At the PBE+rVV10L level, a S-for-O substitution (site 4 of 4) in Ba2LaCu3O7 in Pmmm (1 out of 14) (remark: doubtful: it includes the strain energy of another functional's geometry) shows a substitution energy of 2.63 eV.
According to r²SCAN, a neutral O interstitial in Ge in P-3m1 (under +1.5% of biaxial strain in the (0001) plane, 36-atom cell, from the pure elements) (remark: doubtful: it includes the strain energy of another functional's geometry) has a formation energy of -1.55 eV.
At the GGA-PBE level, BaIn4Si3 in P4/mmm shows a unit-cell parameter a of 4.758 Å and a unit-cell edge length c of 9.287 Å.
According to GGA-PBEsol, the (110) surface of FePtNi2 in Pmmm (8.4 Å film) has an average nearest-neighbor distance of 2.478 Å, a film thickness (nucleus to nucleus) of 6.354 Å and a minimum interatomic distance of 2.442 Å.